## underdense amorphous InGaZnO4 of density 4.75 g/cm³, undefected host, quenched structure no. 4
r2SCAN ΔSCF results
remark: such values missed their lab check; a learned potential made the glass
shift in mean XPS binding energy difference (O 1s − In 3d), referenced to crystalline In2O3: 0.06 eV
avg. O 1s − Ga 2p BE separation shift (sample minus β-Ga2O3 crystal): -0.14 eV
shift in mean XPS binding energy difference (O 1s − Zn 2p), referenced to crystalline ZnO: -0.26 eV